DFT results

Formula & Case & Theory & Remark & log10(k$_{obs}$/s⁻¹) under pseudo-first-order conditions, 100 Pa co-reactant, 200 °C & log10(k$_{obs}$/s⁻¹) under pseudo-first-order conditions, 100 Pa co-reactant, 300 °C & log10(k$_{obs}$/s⁻¹) under pseudo-first-order conditions, 100 Pa co-reactant, 400 °C \\
\hline
gas-phase reaction SbEt3 + NH3 → SbEt2(NH2) + C2H6 & - & transition-state theory on ωB97M-V//PBE0-D3(BJ) & not checked against measurements; the barrier from the reactants' complex may be much higher & -19.8 & -15.9 & -13.1 \\
gas-phase reaction Rh(acnac)3 + H2 → RhH(acnac)2 + Hacnac & acnac: 4-methylamino-3-penten-2-onato & transition-state theory on ωB97M(2)//PBE0-D3(BJ) & not checked against measurements; oxidative addition wasn't searched & -16.5 & -12.7 & -10.1 \\
gas-phase reaction SiH2Cl2 + NH3 → SiH2Cl(NH2) + HCl & - & transition-state theory on ωB97M-V//PBE0-D3(BJ) & not checked against measurements; the barrier from the reactants' complex may be much higher & -2.2 & -1.4 & -0.8 \\
gas-phase reaction Ir(C5Me5)(CO)2 + NH3 → Ir(NH2)(CO)2 + C5Me5H & - & transition-state theory on ωB97M-V//PBE0-D3(BJ) & not checked against measurements; the saddle lies below the separated products; the barrier from the reactants' complex may be much higher & -14.9 & -12.0 & -9.9 \\